Calculated properties

- WAlO4 in #12, under biaxial strain of -0.5% in the (010) plane: HSE longest distance from W to its first shell of neighbours 2.021 Å, strain normal to the (010) plane 0.326 %
- Ga6P2As3Sb in P-4m2, +3% biaxial strain in the (001) plane, other dimensions held: HSE calculated band gap 0.87 eV
- Rb6Te2SeS in P3: HSE formation energy -1.08 eV/atom
- AgGaS2 in #12: GGA-PBEsol (remark: doubtful: it relaxed to a cell whose proportions differ from the given one's by over 8%) mean electronic relative permittivity 8.618, long-wavelength refractive index (mean over directions) 2.936 [expt.: AgGaS2 (chalcopyrite, I-42d): electronic permittivity 5.7, refractive index 2.4]
- Mg2SiO4 in Fd-3m: GGA-PBEsol formation energy -2.88 eV/atom [expt.: formation enthalpy -2127 kJ/mol (ringwoodite, 298 K)]
- CoRh2Ir in #119: AM05 magnetic moment 0.55 μB/atom
- Sc3Zn2Cd in P4/mmm: r2SCAN+SOC density of states within about 0.2 eV of the Fermi level 0.801 states/eV per atom
- Rb2InBiI6 in #146, at 1 GPa: GGA-PBEsol volume 43.1 Å³/atom
- Zr2Pd2LiAg in #38: r²SCAN density 8.005 g/cm³, mean distance to the nearest neighbour 2.768 Å, mean distance from Ag to its 10 nearest neighbours 2.885 Å, mean distance from Li to its 10 nearest neighbours 2.883 Å
- HfNiAl5 in #123: HSE density of states within about 0.2 eV of the Fermi level 0.229 states/eV per atom
- ordered ZnSn0.5Si0.5As2 in #121, at 0.5 GPa: HSE calculated band gap 0.76 eV
- GaB2P3 in #156: vdW-DF3-opt2 (remark: doubtful: the gap is so narrow that the bands may be crossed or inverted) calculated band gap 0.08 eV